{"formula": "NbZrB2P", "sg": "P3m1, No. 156", "xc": "r2SCAN", "formation energy [eV per atom]": -1.04}
{"formula": "CsBrCl4", "sg": "I4/mcm, No. 140", "xc": "r2SCAN+rVV10", "formation energy [eV per atom]": -0.86}